Simulation summary

According to r²SCAN+rVV10, GdAgTe2 (space group P-421m) has a theoretical energy band gap of 1.10 eV.

According to r²SCAN+rVV10, the orthorhombic Sc₃NiSn₂ (100) surface (space group Pnma, orthorhombic) has a surface energy of 1.47 J m-2.

According to G0W0@r²SCAN, rhombohedral GeSb₃Se₆ (space group R3, rhombohedral) has a band narrowing at EF from r2SCAN to G0W0 of -9 %, an occupied bandwidth from G₀W₀ on top of r²SCAN of 5.08 eV and a G_0W_0(r²SCAN) QP spectral weight Z at the Fermi energy of 0.657.

According to DFT (r2SCAN), monoclinic LiInGe₂O₆ (space group C2/c, monoclinic) has an incompressibility of 93 GPa.

According to hybrid DFT (HSE06), triclinic RuMo₂Se₄ (space group P1̄, triclinic) has a theoretical energy band gap of 0.86 eV. Measurements on RuMo2Se4 (Chevrel phase, R-3) find a band gap of 1.3 eV.

At the DFT (r2SCAN) level, hexagonal V₂RhC (space group P6₃/mmc, hexagonal) shows a shear modulus of elasticity of 112 GPa and a Young's modulus (Y) of 294 GPa.

At the harmonic phonons in HSE06 (as a correction to r²SCAN's) level, monoclinic Ti₃SnO₈ (space group P2, monoclinic) shows an average phonon frequency (HSE06) of 398 cm-1, an E_ZPE from HSE06 phonons of 74.0 meV per atom, a phonon ω_min over cell-doubling q (HSE06, < 0 if imaginary) of 82 cm-1, a HSE06 maximum phonon frequency ω_max of 841 cm-1, a HSE06 rms displacement of Ti along one axis at 0 K of 0.0389 angstrom and a Ti mean force constant ⟨F⟩ from HSE06 of 337 N/m.

According to DFT (r2SCAN), tetragonal Ca₂FeAlPO₃ (space group P4/nmm, tetragonal) has a largest site-resolved magnetic moment of 2.28 μ_B, a magnetisation μ0M of 0.00 T, a magnitude of the spin polarization at the Fermi level of 0.00 % and an energy by which FM order is favored over the best competing order of -162 meV per magnetic atom.

At the HSE06, with r²SCAN's spin-orbit correction level, HgCd2Te2Se (space group I-4m2) (wavelength: 850, thickness: 600, diameter: 5, bias: 1.2, gap: HSE06, bands: hse06, hole mobility: 27) (remark: with an input set by hand) shows a theoretical photodiode band gap of 0.57 eV.

At the DFT (r2SCAN) level, wittichenite-type Cu₃SbS₃ shows a frequency of the softest optical mode at the Brillouin-zone center of 36 cm-1 and a maximum phonon frequency ω_max at the Gamma point (no NAC) of 347 cm-1.

At the DFT (r2SCAN) level, the cubic Ra₂Ge (110) surface (space group Fm3̄m, cubic) shows a surface energy of 0.41 J m-2.

According to optB86b-vdW, rhombohedral Ti₅CN₄ (space group R3̄m, rhombohedral) has a mass per unit volume of 5.34 g/cm3, a decomposition energy (negative if stable) of 9 meV per atom and a Fermi-level density of states of 0.40 per eV per atom.

At the DFT (r2SCAN) level, Zr3Rh3Al (space group Cmcm) shows a volume per atom of 18.0 A^3/atom.

According to DFT (r2SCAN), B1 InN has a mass per unit volume of 8.48 g/cm3, a decomposition energy (negative if stable) of 171 meV per atom and a cohesive energy per atom of 3.51 eV/atom. Experiment gives InN (P63mc) a density of 6.88 g/cm³. Experiment gives InN (wurtzite, P63mc) a cohesive energy of 3.98 eV per atom.

At the DD-r²SCANH with spin-orbit coupling level, cubic HfOS (space group P2₁3, cubic) shows a theoretical energy band gap of 4.22 eV.

According to DFT (r2SCAN), the orthorhombic La₂Ni₂Ag (041) surface (space group Cmmm, orthorhombic) (no spin) has a surface energy of 0.86 J m-2.